Calculated properties

| formula | space group | theory | remark | energy of formation [eV/atom] |
|---|---|---|---|---|
| BiSbSeTe$_{2}$ | P2$_{1}$/m, #11 | PBEsol+D3(BJ) | doubtful: it includes the strain energy of another functional's geometry | -0.22 |